DFT results

monoclinic NbSbO₄ in No. 9 / r2SCAN with independent particles and HSE06's gap / α(350 nm): 0.00 per μm